{"formula": "Ba₂IrO₃", "sg": "Immm, No. 71", "xc": "PBEsol", "elastic Debye temperature [K]": 324.0}
{"formula": "ordered PbGe₀.₅Sn₀.₅", "sg": "R-3m, No. 166", "xc": "HISS", "lowest optical phonon at the zone centre (negative if imaginary) [cm⁻¹]": 24.80}
{"formula": "In₂P₄SnZn", "sg": "I-42m, No. 121", "xc": "r²SCAN", "remark": "without LO-TO splitting", "top optical phonon [cm⁻¹]": 354}
{"formula": "GeO₄Sr₃", "sg": "Amm2, No. 38", "xc": "HSE06", "remark": "without LO-TO splitting", "top optical phonon [cm⁻¹]": 572}
{"formula": "CrCu₃Se₂Te₂", "sg": "Cmm2, No. 35", "xc": "PBEsol+DMFT", "largest lasting moment of a d shell in the paramagnet [μB]": 1.657, "largest instantaneous moment of a d shell [μB]": 2.528, "mass enhancement of the quasiparticles": 2.739}
{"formula": "Cd₃MgS₇Zn₃", "sg": "R3m, No. 160", "xc": "PBEsol", "long-wavelength refractive index (mean over directions)": 2.432}
{"formula": "ordered LiMg₀.₅Zn₀.₅As", "sg": "P-4m2, No. 115", "xc": "PBEsol", "remark": "doubtful", "static permittivity": 31.5}
{"formula": "AgLuPd₂", "sg": "P4/mmm, No. 123", "xc": "HSE06", "energy of formation [eV per atom]": -0.85}
{"formula": "AlTi₂", "sg": "P6₃/mmc, No. 194", "xc": "r²SCAN", "density of states within about 0.2 eV of the Fermi level [states/eV per atom]": 1.025}
{"formula": "Ti4AuAg", "sg": "P4/mmm", "xc": "HSE06", "remark": "without LO-TO splitting", "top optical phonon [cm⁻¹]": 314}
{"formula": "In₂N₅Sc₂Y", "sg": "Cm, No. 8", "xc": "rMS-RPBEl", "calculated band gap [eV]": 1.47}
{"formula": "Au5AgSi", "sg": "P4/mmm", "xc": "r²SCAN", "remark": "doubtful", "density of states within about 0.2 eV of the Fermi level [states/eV per atom]": 0.316}